{"formula": "perovskite KVF3", "sg": "Pm-3m", "case": "Sr substituting for K, 1 in 8", "xc": "r2SCAN", "remark": "not the ground state", "cell spin magnetic moment [μ_B]": 24.93, "highest spin magnetic moment among all atomic sites [μ_B]": 2.464}